According to HSE12s, a sheet of Sn2TeS6 (P-31m) (2 layers) has a calculated band gap of 1.60 eV.
According to mBEEF, the (110) facet of AgMg2Ni (#123) (10.8 Å film) has a density of states within about 0.2 eV of the Fermi level of 0.459 states/eV per atom.
At the PET-OMAD-S (machine-learned potential) level, Y6PdCu5 (Cmmm) shows a volume of 20.2 Å³/atom.
At the DFT-LDA level, a 2D sheet of niobium disulphide (NbS2) (#187) (3 layers) shows a cleavage energy of 0.31 J/m2.
According to HSE06 hybrid DFT, the (001) facet of RuV3 (#63) (8.4 Å film) has a density of states within about 0.2 eV of the Fermi level of 0.747 states/eV per atom.
According to DFT (PBEsol), ordered Mg0.5Zn0.5Se (#122) has a calculated smallest direct gap of 1.880 eV.
According to r2SCAN meta-GGA, Mg4MoN8W3 (#44) has a formation energy of -1.11 eV/atom.
At the SCAN+rVV10 level, the (001) surface of Pt2Cu (I4/mmm) (5.6 Å film) (remark: doubtful: it includes the strain energy of another functional's geometry) shows a surface energy of 2.43 J/m2.
According to r2SCAN-L, Mo3N4V (#187) has a density of states within about 0.4 eV of the Fermi level of 0.373 states/eV per atom.
At the r2SCAN meta-GGA level, Al5CoNi4 (#12) shows a density of states within about 0.2 eV of the Fermi level of 0.475 states/eV per atom.
At the vdW-DF2 level, the (110) facet of Cl3CrRb (#15) (12.0 Å film) (remark: not the ground state) shows an ionization energy of 4.05 eV.
According to mBEEF, AuNbPd14 (#123) has a density of states within about 0.4 eV of the Fermi level of 1.038 states/eV per atom.
According to rVV10, PtSnNb2S8 (Pm) has a bulk modulus of 43 GPa.
At the DFT-LDA level, Ti3Ga (Pm-3m) (remark: doubtful) shows a mean Fermi velocity of 2.006 10⁵ m/s.
At the r2SCAN meta-GGA level, Hf2WIrO8 (Cmmm) shows a lattice constant a of 6.641 Å, a lattice constant b of 6.667 Å and a lattice constant c of 6.432 Å.
At the DFT (PBEsol) level, the neutral point defect Va(Ti) (site 1 of 4) in NbTi9Zn2 (#123) (24-atom cell) (remark: doubtful: the average over energy may be far from the value at the Fermi level itself, and can even change the other way) shows a density of states within about 0.4 eV of the Fermi level of 1.264 states/eV per atom.